Computed values

## Ti7SnO16 (P21/m), (021) surface
PET-MAD, on structures that it relaxed and DFT didn't results
remark: on (021), O next to Sn, H to O
dissociative adsorption energy of H2O with fragments on neighboring sites, relaxed and evaluated with a machine-learned potential: -0.82 eV

## SnZr2N(0001) surface (P63/mmc)
PET-MAD, on structures that it relaxed and DFT didn't results
remark: on the Zr side of (0001), next to Zr
dissociative adsorption energy of H2O with fragments on neighboring sites, relaxed and evaluated with a machine-learned potential: -3.23 eV